amorphous HfO2 surface with an OH density of 6.7 nm⁻², reaction O-H* + Hf(NMe2)4 → O-Hf(NMe2)3* + HNMe2 (Hf(NMe2)4 = tetrakis(dimethylamido)hafnium) at a full inhibitor layer of FC6H4NH2 (bound by FC6H4NH2 + OH* → C6H5NF* + H2O; 3.3 per nm²), 1.19 nm² supercell by HSE06-D3(BJ)//r²SCAN+rVV10 (remark: not checked against measurements; a surface atom is drawn up, over an unknown barrier; one patch of a glass that a learned potential made; the inhibitors move aside, over an unknown barrier) -> reaction energy from the separated reactants to the adsorbed products -0.38 eV, reaction energy from the separated reactants to the separated products -0.40 eV